Computed values

monoclinic MnNi₁₀ in C2/m, uniaxial strain ε = +2.4% along [010] / GGA-PBEsol / computed band gap 0.00 eV